DFT results

orthorhombic Hf$_{0.5}$Zr$_{0.5}$O$_{2}$ capacitor with TiN(111) electrodes and an excess of 5.6 oxygen atoms per nm², Zr atom (bonded to 5 O at 2.01 to 2.19 Å; 2.1 Å from the defect's centre; 3.0 Å into the orthorhombic Hf0.5Zr0.5O2 from the electrode's outer plane that the polarization points away from) at an O vacancy (4.0 Å into the orthorhombic Hf0.5Zr0.5O2 from the electrode's outer plane that the polarization points away from) in a stack | LAK ΔSCF on r2SCAN geometries (remark: atoms' shifts narrowly missed their lab check; one small model of the interface; the oxide has a head-to-head domain wall; without the defect, a final state screened by an electron from the metal, up to 1 eV under the poorly screened one; a final state screened by an electron from the metal, up to 1 eV under the poorly screened one) | core-level Zr 3d binding-energy shift (relative to the same atom without the defect) -0.57 eV
monoclinic ZrO2 [P21/c], Cl on O's site next to a vacancy of O, charge +1, on the O site with 3 Zr at 2.05 to 2.16 Å, atom: Zr with 5 O at 2.06 to 2.24 Å and 1 Cl at 2.53 Å, 2.1 Å from the defect | HSE06 ΔSCF on r2SCAN geometries (remark: such values missed their lab check, which had only other elements) | core-level Zr 3d binding-energy shift (relative to the perfect crystal) -0.79 eV
hexagonal La2O3 [P-3m1], Zr on La's site next to a vacancy of O, charge +1, on the O site with 6 La at 2.73 Å, atom: Zr with 5 O at 2.05 to 2.23 Å, part of the defect | r2SCAN ΔSCF (remark: such values missed their lab check, which had only other elements; less sure, as charge may have moved towards the hole) | core-level Zr 3d binding-energy shift (relative to Zr on La's site at charge +1) -0.91 eV | final-state (screening) part of the Zr 3d shift (relative to Zr on La's site at charge +1) -0.66 eV
amorphous SiO$_{2}$ with an orthorhombic Hf$_{0.5}$Zr$_{0.5}$O$_{2}$(100) overlayer, Zr atom (bonded to 6 O at 2.13 to 2.74 Å; 1.7 Å from the defect's centre; 3.8 Å into the orthorhombic Hf0.5Zr0.5O2 from the interface) at an O vacancy (charge -2; 3.0 Å into the orthorhombic Hf0.5Zr0.5O2 from the interface) in a stack | PBEsol ΔSCF on HSE06 geometries (remark: atoms' shifts narrowly missed their lab check; one small model of the interface; the alloy is an ordered stand-in) | core-level Zr 3d binding-energy shift (relative to the mean line inside the orthorhombic Hf0.5Zr0.5O2 without the defect) -1.88 eV | initial-state part of the Zr 3d shift (relative to the mean line inside the orthorhombic Hf0.5Zr0.5O2 without the defect) -0.92 eV | final-state (screening) part of the Zr 3d shift (relative to the mean line inside the orthorhombic Hf0.5Zr0.5O2 without the defect) -0.96 eV
Hf$_{0.5}$Zr$_{0.5}$O$_{2}$/SiO$_{2}$ gate stack on Si(001), Zr atom (bonded to 6 O at 2.04 to 2.32 Å; 2.3 Å from the defect's centre; 3.0 Å into the amorphous Hf0.5Zr0.5O2 from the SiO2/Hf0.5Zr0.5O2 interface nearest the channel's lower face) at an O vacancy (charge 0; 2.8 Å into the amorphous Hf0.5Zr0.5O2 from the SiO2/Hf0.5Zr0.5O2 interface nearest the channel's lower face) in a stack | PBEsol ΔSCF on HSE06 geometries (remark: atoms' shifts narrowly missed their lab check; one small model of the interface; a final state kept from drawing electrons into an empty level) | core-level Zr 3d binding-energy shift (relative to the mean line inside the amorphous Hf0.5Zr0.5O2 without the defect) -0.59 eV | initial-state part of the Zr 3d shift (relative to the mean line inside the amorphous Hf0.5Zr0.5O2 without the defect) -0.08 eV | final-state (screening) part of the Zr 3d shift (relative to the mean line inside the amorphous Hf0.5Zr0.5O2 without the defect) -0.51 eV
alpha-quartz SiO2 [P3221], N on O's site next to Zr on Si's site, charge +1, atom: Zr with 6 O at 1.91 to 2.66 Å and 1 N at 2.06 Å, part of the defect | PBEsol ΔSCF on r2SCAN geometries (remark: such values missed their lab check, which had only other elements) | core-level Zr 3d binding-energy shift (relative to Zr on Si's site at charge 0) 1.08 eV
amorphous ZrO$_{2}$ on an amorphous Al$_{2}$O$_{3}$ substrate, Zr atom (bonded to 7 O at 2.06 to 2.28 Å; 3.3 Å from the defect's centre; 4.9 Å into the amorphous ZrO2 from the other interface) at interstitial H (charge +1; 5.1 Å into the amorphous ZrO2 from the interface) in a stack | PBEsol ΔSCF on HSE06 geometries (remark: atoms' shifts narrowly missed their lab check; one small model of the interface; includes a wider rearrangement of the stack) | core-level Zr 3d binding-energy shift (relative to the same atom without the defect) 0.06 eV | initial-state part of the Zr 3d shift (relative to the same atom without the defect) 0.07 eV | final-state (screening) part of the Zr 3d shift (relative to the same atom without the defect) -0.01 eV
ordered Hf$_{0.5}$Zr$_{0.5}$O$_{2}$ [Pc], lanthanum-for-zirconium substitution adjacent to an interstitial hydrogen atom, polar orthorhombic phase, Hf and Zr in alternate (001) planes, charge -2, atom: Zr with 7 O at 2.10 to 2.34 Å and 1 H at 2.12 Å, 2.1 Å from the defect | HSE06 ΔSCF on r2SCAN geometries (remark: such values missed their lab check, which had only other elements) | core-level Zr 3d binding-energy shift (relative to the perfect crystal) -0.41 eV